{"compound": "rock-salt VC", "space_group": "Fm-3m", "system": "spin-orbit: if heavy", "method": "r2SCAN", "logarithmic average phonon frequency ω_log in r2SCAN, including any spin-orbit correction [meV]": 28.1, "clean-limit London penetration depth (r2SCAN, with any spin-orbit correction) [nm]": 44, "r2SCAN superconducting coherence length in the clean limit, including any spin-orbit correction [nm]": 18, "relative width of the superconducting gap distribution on the Fermi surface in r2SCAN, with any spin-orbit coupling correction [%]": 60, "λ⟨ω²⟩ (r2SCAN, with any SOC correction) [meV²]": 1402}
{"compound": "Al4Zn", "space_group": "I4/m, #87", "system": "spin-orbit: if heavy", "method": "r2SCAN", "logarithmic average phonon frequency ω_log in r2SCAN, including any spin-orbit correction [meV]": 23.0, "clean-limit London penetration depth (r2SCAN, with any spin-orbit correction) [nm]": 20, "r2SCAN superconducting coherence length in the clean limit, including any spin-orbit correction [nm]": 2325, "λ⟨ω²⟩ (r2SCAN, with any SOC correction) [meV²]": 322}
{"compound": "NbTcN", "space_group": "P4/nmm", "system": "spin-orbit: if heavy", "method": "r2SCAN", "logarithmic average phonon frequency ω_log in r2SCAN, including any spin-orbit correction [meV]": 23.7, "clean-limit London penetration depth (r2SCAN, with any spin-orbit correction) [nm]": 46, "r2SCAN superconducting coherence length in the clean limit, including any spin-orbit correction [nm]": 89, "relative width of the superconducting gap distribution on the Fermi surface in r2SCAN, with any spin-orbit coupling correction [%]": 83, "λ⟨ω²⟩ (r2SCAN, with any SOC correction) [meV²]": 564}
{"compound": "Sc3ZnO", "space_group": "Pm-3m", "system": "spin-orbit: if heavy", "method": "r2SCAN", "logarithmic average phonon frequency ω_log in r2SCAN, including any spin-orbit correction [meV]": 26.7, "λ⟨ω²⟩ (r2SCAN, with any SOC correction) [meV²]": 207}